compound, symmetry, case, method, remark, electron affinity χ [eV], experiment
hexagonal InN(10-10) slab, -, film thickness 12.3 Å, DFT (PBEsol), -, 5.0, InN (P63mc): electron affinity 5.8 eV
orthorhombic BiPO4(001) slab, Cmcm, film thickness 3.6 Å, DFT (PBEsol), -, 4.0, -
rhombohedral GaAlO3(10-11) slab, R-3, film thickness 12.2 Å, DFT (PBE), -, 4.6, -
rhombohedral CdPbSTe(11-20) slab, R3m, film thickness 8.4 Å, DFT (PBEsol), -, 3.7, -
SnGeO4, P21/c, "(001) surface, 10.2 Å film", HSE06@PBE, -, 6.0, -
HgMg4Te5, I-4, "(100) surface, 10.2 Å film", r2SCAN meta-GGA, -, 3.8, -
orthorhombic Hg2SeTe(110) slab, Pmc21, film thickness 11.6 Å, DFT-LDA, -, 5.0, -
KI, -, "(001) surface slab, around 11 angstroms thick, outermost potassium swapped out for sodium", DFT (PBE), -, 2.8, -
rhombohedral Mg2BeCd2Te5(11-20) slab, R3m, film thickness 6.8 Å, r²SCAN+rVV10, -, 3.6, -
tetragonal ZrOS(100) slab, P4/nmm, film thickness 3.6 Å, rSCAN, -, 4.4, -
trigonal Al2AsBi(11-20) slab, P3m1, film thickness 8.5 Å, DFT (PBE), -, 3.7, -
Nb3N5, Cmcm, "(001) surface, 10.3 Å film", DFT (PBE), -, 3.9, -
trigonal Cu2InAlO4(11-20) slab, P-3m1, film thickness 4.7 Å, PBE+U+D3(BJ), -, 4.2, -
wurtzite InSb(10-10) slab, -, film thickness 12.1 Å, HSE06 hybrid DFT, -, 3.8, InSb (phase not stated): electron affinity 4.59 eV (77 K)
monoclinic InTaO4(010) slab, -, film thickness 17.4 Å, PW91, -, 4.1, -
Janus SnSSe, P3m1, "sheet, 5 layers", vdW-DF2, doubtful, 6.0, -